DFT results

Task: estimate the HSE06 result for substitutional nitrogen on the carbon site complexed with substitutional sulfur on the carbon site in 4H-CSi (4H polytype, charge 0, spin 1/2, on the hexagonal site of C and the quasi-cubic site of C, about Cs symmetry) (remark: probably depends on the cell's size).
Answer: summed spin population Σρ(C) 0.29 electrons, summed spin population Σρ(N) 0.00 electrons, summed spin population Σρ(S) 0.02 electrons and summed spin population Σρ(Si) 0.68 electrons

Task: estimate the LDA result for calcium-doped wurtzite ZnO (8.33% of cation sites) ((0001) film at +3% biaxial strain, one quasi-random Zn44Ca4O48 cell, lowest unconstrained path found for polarization reversal in 48 formula units) (remark: not checked against measurements).
Answer: barrier height for polarization switching 42.2 meV per formula unit

Q: What does HSE06 give for the O interstitial near the amorphous Al2O3/bixbyite In2O3(001) interface (5.0 Å into the amorphous Al2O3 from interface 1, bonded to 2 Al + 1 O at charge 0, bonded to 3 Al at charge -2) (remark: one site in one model; its depth differs with its charge; this method missed its lab check)?
A: The 0/-2 thermodynamic transition level with respect to the VBM of bixbyite In2O3 is 2.10 eV, the transition level below conduction band of bixbyite In2O3 (0/-2) is 0.50 eV, the (0/-2) charge transition level above the a-Al2O3 VBM is 2.07 eV and the trap depth below the conduction band of amorphous Al2O3, 0/-2 transition is 3.37 eV.

Q: What does r2SCAN give for an O atom (bonded to 2 In and 2 Zn at 1.92 to 2.40 Å) in amorphous InGaZnO_x (In/Ga/Zn molar ratio 5/1/6) (defect-free, quenched sample 7) (remark: such values missed their lab check; a learned potential made the glass)?
A: The C_Q(¹⁷O) is 4.71 MHz and the EFG tensor asymmetry is 0.37.

Task: estimate the HSE06 result for Mg on Hf's site near the interface of amorphous HfO2 on amorphous InGaZn4O7 (0.7 Å into the amorphous HfO2 from interface 1, at a site bonded to 5 O) (remark: one site in one model; involves a charge at which the stack's own anions bond to each other; not converged with the cell's size; this method missed its lab check).
Answer: (0/-2) charge transition level above the a-HfO2 VBM 1.42 eV and trap depth below the conduction band of amorphous HfO2, 0/-2 transition 4.13 eV

Task: estimate the optB88-vdW//rev-vdW-DF2 result for dissociation of adsorbed HI into H and I on the mixed Al/Co-terminated (110) surface of CoAl at a precoverage of 3.3 I per nm² (0.91 nm² cell) (remark: not checked against measurements).
Answer: energy change of the surface reaction, each species adsorbed on its own -2.39 eV

Task: estimate the RPBE + harmonic transition-state theory on rescaled r2SCAN geometries and vibrations result for carbon diffusing interstitially in trigonal NNb2 (P-31m) (at rest C takes a site of N and pushes that atom out, in the slowest direction, along [001]) (remark: not checked against measurements; the lowest interstitial has a host atom off its site, which may take a high barrier to reach; in the undisturbed crystal it would dissolve less, bind to vacancies more strongly and perhaps move faster; reaching this path from the most stable site may cost more).
Answer: log₁₀[D(100 °C)/(m² s⁻¹)] -49.9, log₁₀[D(400 °C)/(m² s⁻¹)] -30.3, log₁₀[D(800 °C)/(m² s⁻¹)] -21.2, activation energy for diffusion from the Arrhenius slope at 400 °C 3.25 eV and log₁₀[D₀/(m² s⁻¹)] at 400 °C -5.9

Task: estimate the r2SCAN result for polar Pca2₁ HfO2 containing Sc on 6.25% of cation sites together with compensating O-site vacancies on 1.56% of O sites (clamped to the polar phase's (111) plane at -2% biaxial strain, in its own lowest orientation, one quasi-random Hf30Sc2O63 cell) (remark: not checked against measurements).
Answer: energy referenced to the polar Pca21 film -1.2 meV per formula unit

Task: estimate the DD-PBE0 on HSE06 geometries result for substitutional nickel on the silicon site in sinoite (N2OSi2) (charge -2, spin 1, about C1 symmetry, nucleus: Si with 1 O at 1.57 Å and 3 N at 1.74 to 1.75 Å, 3.06 Å from the atom with the most spin).
Answer: spin-up minus spin-down electron count in the atom's Voronoi cell 0.004 electrons

Q: What does HISS give for near-interface O interstitial in the m-HfO2(001)/a-SiO2 stack (0.1 Å into the amorphous SiO2 from interface 2, bonded to 2 Si at charge 0, bonded to 2 Si at charge -2, Fermi level at the VBM of monoclinic HfO2, against O2 molecules) (remark: one site in one model; includes a wider rearrangement of the stack; the defect moves or rebonds away from this site; its depth differs with its charge; not checked against measurements)?
A: The defect formation energy in charge state -2 is 5.18 eV.

Q: What does r2SCAN on r2SCAN+rVV10 geometries give for one H2O molecule in amorphous Y2Si2O7 (remark: not checked against measurements; a learned potential made the glass; for the intact gas, which may also react with the glass; in some cells the gas reacts beyond the saddle, or a lower path may be missing, or what the saddle joins is unconfirmed, or the barrier is only a lower bound for its path, or one of the path's saddles is unconfirmed, so the barrier may be too low, or the top is approximate, as no saddle converged)?
A: The overall permeation barrier along the optimal minimum-energy path (MEP) through the glass, referenced to the isolated gas species (5-cell median) is 1.46 eV and the median E_a for diffusion (highest transition state on the easiest route through the glass vs. the most stable site, n = 5 cells) is 2.34 eV.

Task: estimate the transition-state theory on r2SCAN+rVV10 with PBEsol's prefactor result for a single Mn adatom on Pd(111) (remark: this method missed its lab check on barriers; the slab's magnetism may be an artefact).
Answer: jump rate per path along the easiest diffusion direction at 25 °C 2.5e+10 s⁻¹ and jump rate per path along the easiest diffusion direction at 100 °C 6.2e+10 s⁻¹

Q: What does ωB97X-D3(BJ) give for the gas-phase oxidative addition Pt(CH3)2(CO) + CH3CH2I → Pt(C2H5)(CH3)2I(CO)?
A: The first reactant's Hirshfeld charge on platinum is 0.26 e, the length of the carbon–iodine bond that reacts in the second reactant is 2.13 Å, the Mayer bond order of the reacting C-I bond in the second reactant is 1.03 and the Hirshfeld charge q(C) at the reaction centre of the second reactant is -0.08 e.

Q: What does RPBE//rev-vdW-DF2 give for the reaction Ru(CO)4* → Ru(CO)3* + CO* on Ru/Si-terminated CsCl-type RuSi(110) precovered with 10.3 H per nm² (0.97 nm² cell) (remark: the layer rearranges into a higher form than its reference, and a lower one may exist; only an estimate, as no saddle converged; the clean surface's value is doubtful)?
A: The change in transition-state energy from the clean surface, with both energies relative to the gas is 0.31 eV.

Task: estimate the r2SCAN result for substitutional fluorine on the oxygen site complexed with a missing silicon atom in tetragonal O4SiZr (I41/amd) (in its lowest form at each charge) (remark: the supercell may bias an open shell's anisotropy; not checked against measurements).
Answer: P_min (q = 0), lowest principal value of the elastic dipole tensor P_ij (P > 0 for expansion) -0.1 eV, intermediate eigenvalue of the elastic dipole tensor in charge state 0 (positive for lattice expansion) 3.5 eV and maximum eigenvalue of the elastic dipole tensor P_ij for q = 0 (positive = expansive) 7.6 eV

Task: estimate the rev-vdW-DF2 result for adsorbed cyclo[C(CH3)N(CH3)SiH2N(CH3)] on Ni–Si-terminated NiSi(010) (lattice setting b < a < c) (remark: this method missed its lab check).
Answer: formation energy relative to CH4(g), NH3(g), SiH4(g) and H2(g) 1.83 eV